Task: estimate the DFT (r2SCAN) result for NdAuIn (space group P-62m, #189).
Answer: energy below which phonons contribute half of the electrical resistivity at 77 K 8.0 meV

Task: estimate the r²SCAN+U result for MgZnV4O10 (space group Amm2, #38) (temp. 600 K).
Answer: lattice thermal conductivity along the a axis 2.1 W/(m K), κ_lat (b axis) 3.0 W/(m K) and κ_lat (c axis) 1.7 W/(m K)